Task: estimate the DFT-r2SCAN result for a (201) slab of melilite-type Ba2MnSi2O7.
Answer: specific surface energy 0.9 J/m2

Q: What does DFT-PBEsol give for a (10-1) slab of monoclinic Sc6Bi5Te (#12)?
A: The specific surface energy is 0.5 J/m2.